| compound | symmetry | functional | EFG V_zz (Tl) [×10²¹ V/m²] | electric field gradient asymmetry η at the thallium nucleus | EFG V_zz (S) [×10²¹ V/m²] | electric field gradient asymmetry η at the sulfur nucleus | magnitude of e²qQ/h at the S site [MHz] | highest zero-field quadrupole resonance frequency of the S nuclei [MHz] |
|---|---|---|---|---|---|---|---|---|
| Ni₃Tl₂S₄ | Fmmm | r2SCAN | 1.87 | 0.35 | -2.55 | 0.04 | 4.28 | 2.14 |